crystal; space group; case; functional; remark; substitution energy E_sub [eV]
D88 pentatitanium trisilicide; -; In-for-Si substitution, 1/12 substitution; PET-MAD-S 1.6 (machine-learned potential); -; 2.18
La2ScInO6 (lanthanum scandium indium oxide); P2_1/c, no. 14; Pb-for-In substitution, 1/4 substitution; r²SCAN+rVV10; doubtful: it includes the strain energy of another functional's geometry; 3.34
La4Ge2As; I-42d, no. 122; Si-for-Ge substitution, 1/8 substitution; r2SCAN; -; 0.46
intermetallic AuAg3In; R3m, no. 160; Pb-for-In substitution, 1/7 substitution; PBEsol; -; 0.54
Ba3Au2Zn2P4; P-3m1; Ga substituting for Zn, 1 in 8; r2SCAN; -; 0.48
CaLaCuSe2Te; Cmcm, no. 63; As-for-Te substitution, 1/6 substitution; PBEsol; -; 1.23
reidite (zirconium(IV) silicate); I4_1/a, no. 88; Mg-for-Zr substitution, 1/8 substitution; MACE-MPA-0 (machine-learned potential); -; 6.62
NbW3Se7Te; P3m1, no. 156; S-for-Se substitution (site 4 of 7), 1/21 substitution; r²SCAN+SOC; doubtful: it includes the strain energy of another functional's geometry; -0.46
Cu3PSe4; Pmn21; Sn substituting for Se (site 2 of 3), 1 in 16; r2SCAN; -; 1.68
LaCu2Sb2; Cmme; Pb substituting for Sb (5-fold site), 1 in 12; r2SCAN; doubtful; 0.72
D022 tantalum trialuminide; -; In-for-Al substitution (site 2 of 2), 1/27 substitution; r2SCAN; -; 1.09
Fe6Co3Pt4Ni3; Cmmm; Cr substituting for Fe (next to 2 Co, 4 Fe, 2 Ni and 4 Pt), 1 in 12; MACE-MPA-0 (machine-learned potential); -; 0.26
intermetallic TiNb3Co8; P3m1, no. 156; Zr-for-Nb substitution (next to 12 Co and 4 Nb), 1/9 substitution; r2SCAN; doubtful; -0.14
Li3N; P6/mmm; O substituting for N, 1 in 8; PBEsol; -; -2.95
MoWS2Te2; P-6m2, no. 187; Cr-for-Mo substitution, 1/4 substitution; r2SCAN; doubtful: it includes the strain energy of another functional's geometry; 0.91
Cd3HgSe2Te2; Pm, no. 6; Sb-for-Se substitution (next to 3 Cd and 1 Hg), 1/8 substitution; PBEsol; -; 1.67
intermetallic Mg2PdGa3; P6_3/mmc, no. 194; Cd-for-Ga substitution, 1/18 substitution; r²SCAN+rVV10; -; 0.48
MgSnO2 (magnesium tin oxide); Pmm2, no. 25; Sb-for-Sn substitution (site 1 of 2), 1/6 substitution; HSE06; doubtful: it includes the strain energy of another functional's geometry; 1.69
ordered HgSe0.5Te0.5; I-42d, no. 122; Sb-for-Te substitution, 1/8 substitution; WC; doubtful: it includes the strain energy of another functional's geometry; 0.98
Hf2Ta2CN3; P-3m1, no. 164; vanadium-for-Ta substitution, 1/8 substitution; PBEsol; -; 0.68
Ta3B4; Immm; Pb substituting for Ta (7-fold site), 1 in 15; PBEsol; -; 7.05
potassium hexachloromanganate(II) (K4MnCl6); Im-3m, no. 229; Br-for-Cl substitution, 1/18 substitution; r2SCAN; -; 0.36
intermetallic Sr3Ir2Ga4; C2/m, no. 12; Ba-for-Sr substitution (15-fold site), 1/12 substitution; r2SCAN; -; 0.38
stannite Cu2HgGeS4; -; Pd-for-Cu substitution, 1/8 substitution; TM; doubtful: it includes the strain energy of another functional's geometry; 1.02
Sc4AsSe3; I4/mmm; Sb substituting for As, 1 in 4; TM; doubtful: it includes the strain energy of another functional's geometry; 1.25
iron digermanide (FeGe2); I4/mcm, no. 140; Sb-for-Ge substitution, 1/16 substitution; LDA; doubtful: it includes the strain energy of another functional's geometry; 0.79
Ti2As (titanium arsenide); P31m, no. 157; Nb-for-Ti substitution (12-fold site), 1/18 substitution; OFR2; doubtful: it includes the strain energy of another functional's geometry; 0.79
baria (BaO); P4_2/mnm, no. 136; Sr-for-Ba substitution, 1/16 substitution; PET-OMat-S (machine-learned potential); -; -0.28
TiPdGe (titanium palladium germanide); P-62m, no. 189; Fe-for-Pd substitution, 1/9 substitution; HSE06; doubtful: it includes the strain energy of another functional's geometry; 0.85
Zr2FePd9; P4/mmm; Ta substituting for Zr, 1 in 4; PET-OMat-S (machine-learned potential); -; 1.39
TaSi2; P3212; Sb substituting for Ta, 1 in 9; HSE06; doubtful: it includes the strain energy of another functional's geometry; 6.12
Ta2Si; I4/mcm; Ir substituting for Si, 1 in 8; r2SCAN; -; 0.34